DFT results

cubic ZrPtAuIn (space group F-43m, cubic) was studied in r2SCAN, where its spectral position of the reflectivity minimum equals 410 nm and its R_min at the reflectivity dip equals 41 %.
ThCr2Si2-type SrCo2Si2 (space group I4/mmm, tetragonal) was studied in r2SCAN, where its σ_abs/V for a small spherical nanoparticle in water at λ = 400–700 nm equals 17 μm²/μm³ and its σ_abs/V for a small spherical nanoparticle in water at λ = 700–1350 nm equals 8.0 μm²/μm³.